With ωB97M-V//ωB97X-D3(BJ), we obtain for the gas-phase dissociation Rh(EtCp)⁻ → Rh⁻ + EtCp (remark: not checked against measurements; an atom's spin-orbit lowering may be too small) a dissociation energy D_0 of 2.74 eV.
With ωB97M-V//ωB97X-D3(BJ), we obtain for the gas-phase dissociation 4-FC6H4NH2⁺ → C6H4F⁺ (SMILES Fc1cc[c]cc1) + NH2 (parent molecule: 4-fluoroaniline) (remark: not checked against measurements) a dissociation energy D_0 of 5.32 eV.
Calculations on the gas-phase dissociation TeH(OEt)⁻ → Te(OEt) + H⁻ with ωB97M-V//ωB97X-D3(BJ) (remark: not checked against measurements) yield a dissociation energy D_0 of 2.58 eV.
With ωB97M-V//ωB97X-D3(BJ), we obtain for the gas-phase dissociation MnMe(CO)3⁺ → MnMe(CO)2 + CO⁺ (remark: not checked against measurements; far from the other functionals; a ground state's spin is unsure) a dissociation energy D_0 of 8.41 eV.
Calculations on the gas-phase dissociation AsCl2(OEt)⁻ → AsCl2 + OEt⁻ with ωB97M-V//ωB97X-D3(BJ) (remark: not checked against measurements) yield a dissociation energy D_0 of 2.92 eV.
With ωB97M-V//ωB97X-D3(BJ), we obtain for the Nb⁺ + OH dissociation channel of gaseous Nb(OH)⁺ (remark: not checked against measurements; an atom's spin-orbit lowering may be too small) a dissociation energy D_0 of 4.82 eV.
With ωB97M-V//ωB97X-D3(BJ), we obtain for the gas-phase dissociation WCl5(SMe)⁺ (rearranged) → WCl4(SMe) + Cl⁺ (remark: not checked against measurements) a dissociation energy D_0 of 6.25 eV.
With ωB97M-V//ωB97X-D3(BJ), we obtain for the gas-phase dissociation SeH(NHMe)⁻ (in loosely held pieces) → Se(NHMe) + H⁻ (remark: not checked against measurements) a dissociation energy D_0 of 2.34 eV.
Calculations on the gas-phase dissociation TiCl3(O2CH)⁺ (rearranged) → TiCl3⁺ + O2CH with ωB97M-V//ωB97X-D3(BJ) (remark: not checked against measurements) yield a dissociation energy D_0 of 2.38 eV.
Calculations on anion dissociation (ZnCl(NiPr₂)⁻ → Zn(NiPr₂) + Cl⁻, gas phase) with ωB97M-V//ωB97X-D3(BJ) (remark: not checked against measurements) yield a dissociation energy D_0 of 1.51 eV.
Calculations on the reaction WO₂(OH)₂⁺(g) → WO₂(OH)⁺(g) + OH(g) with ωB97M-V//ωB97X-D3(BJ) (remark: not checked against measurements) yield a dissociation energy D_0 of 3.62 eV.
Calculations on the gas-phase dissociation ZnEtPh⁺ → ZnPh + C2H5⁺ with ωB97M-V//ωB97X-D3(BJ) (remark: not checked against measurements) yield a dissociation energy D_0 of 2.45 eV.
With ωB97M-V//ωB97X-D3(BJ), we obtain for gas-phase fragmentation of the PbI₄⁻ anion to PbI₃⁻ and atomic iodine (remark: not checked against measurements) a dissociation energy D_0 of 0.81 eV.
Calculations on the gas-phase dissociation AsI2⁺ → AsI⁺ + I with ωB97M-V//ωB97X-D3(BJ) (remark: not checked against measurements) yield a dissociation energy D_0 of 2.18 eV.
With ωB97M-V//ωB97X-D3(BJ), we obtain for the gas-phase dissociation GeBrI3⁺ (rearranged) → GeBrI2 + I⁺ (remark: not checked against measurements) a dissociation energy D_0 of 3.28 eV.
Calculations on the gas-phase dissociation SiH2Et2⁺ → SiHEt2 + H⁺ with ωB97M-V//ωB97X-D3(BJ) (remark: not checked against measurements) yield a dissociation energy D_0 of 8.18 eV.
With ωB97M-V//ωB97X-D3(BJ), we obtain for Ta(OH)₄⁺ → OH⁺ + Ta(OH)₃ (gas phase) (remark: not checked against measurements) a dissociation energy D_0 of 12.15 eV.
Calculations on the RuO₂⁺ + F dissociation pathway of isolated RuO₂F⁺ with ωB97M-V//ωB97X-D3(BJ) (remark: not checked against measurements; the double hybrid and the other functionals disagree; a ground state's spin is unsure) yield a dissociation energy D_0 of 2.96 eV.
With ωB97M-V//ωB97X-D3(BJ), we obtain for the gas-phase dissociation NbMe5⁺ → NbMe4⁺ + CH3 (remark: not checked against measurements) a dissociation energy D_0 of 0.24 eV.
Calculations on the gas-phase dissociation SnMe2(CF3)⁻ → SnMe(CF3)⁻ + CH3 with ωB97M-V//ωB97X-D3(BJ) (remark: not checked against measurements) yield a dissociation energy D_0 of 2.50 eV.
With ωB97M-V//ωB97X-D3(BJ), we obtain for the gas-phase reaction LaCl₂(NCO)⁻ → LaCl₂ + NCO⁻ (remark: not checked against measurements) a dissociation energy D_0 of 3.23 eV.
Calculations on the gas-phase dissociation Hf(SiCl3)Cl3⁺ (rearranged) → HfCl3 + SiCl3⁺ with ωB97M-V//ωB97X-D3(BJ) (remark: not checked against measurements) yield a dissociation energy D_0 of 1.92 eV.
With ωB97M-V//ωB97X-D3(BJ), we obtain for the dissociation of gaseous HfClBr₃⁺ into HfClBr₂ and Br⁺ (remark: not checked against measurements) a dissociation energy D_0 of 5.65 eV.
Calculations on the dissociation of gaseous S₂F₂⁺ into SSF and F⁺ (parent molecule: disulfur difluoride) with ωB97M-V//ωB97X-D3(BJ) (remark: not checked against measurements) yield a dissociation energy D_0 of 10.42 eV.
With ωB97M-V//ωB97X-D3(BJ), we obtain for the gas-phase dissociation SiH(NHMe)⁻ → Si(NHMe)⁻ + H (remark: not checked against measurements; a ground state's spin is unsure; more diffuse functions might bind the anion more; the ion is at best metastable) a dissociation energy D_0 of 3.18 eV.
With ωB97M-V//ωB97X-D3(BJ), we obtain for the gas-phase dissociation Mg(OH)(OEt)⁺ → Mg(OH)⁺ + OEt (remark: not checked against measurements; a structure keeps a stray imaginary mode) a dissociation energy D_0 of 2.37 eV.
With ωB97M-V//ωB97X-D3(BJ), we obtain for the gas-phase dissociation TaCl4(OtBu)⁻ → TaCl4⁻ + OtBu (remark: not checked against measurements; a ground state's spin is unsure) a dissociation energy D_0 of 4.46 eV.
With ωB97M-V//ωB97X-D3(BJ), we obtain for the reaction RuO₃F₂⁺(g, rearranged) → RuO₂F₂(g) + O⁺(g) (remark: not checked against measurements; the double hybrid and the other functionals disagree; unsure, as CCSD(T) disagrees) a dissociation energy D_0 of 5.27 eV.
With ωB97M-V//ωB97X-D3(BJ), we obtain for the CBrI⁺ + Br dissociation pathway of isolated CBr₂I⁺ (remark: not checked against measurements) a dissociation energy D_0 of 3.14 eV.
With ωB97M-V//ωB97X-D3(BJ), we obtain for the dissociation of gaseous InFBr₂⁺ into InFBr and Br⁺ (remark: not checked against measurements) a dissociation energy D_0 of 4.18 eV.
Calculations on the gas-phase dissociation Mg(OH)(OtBu)⁺ → Mg(OH) + OtBu⁺ (rearranged) with ωB97M-V//ωB97X-D3(BJ) (remark: not checked against measurements) yield a dissociation energy D_0 of 1.21 eV.
With ωB97M-V//ωB97X-D3(BJ), we obtain for gas-phase fragmentation of the WSF₂⁻ anion to WSF⁻ and atomic fluorine (remark: not checked against measurements; a ground state's spin is unsure) a dissociation energy D_0 of 5.69 eV.